Within LAK, D022 NbAl$_3$ is found to have an E$_f$ of -0.50 eV per atom.
Within r2SCAN+D3(BJ), 1T-MoS$_2$ is found to have a calculated E$_g$ of 0.00 eV.